DFT results

| Crystal | Symmetry | Theory | Formation energy per atom [eV per atom] |
|---|---|---|---|
| Gd2FeC2Br | Amm2 | r2SCAN+rVV10 | -0.73 |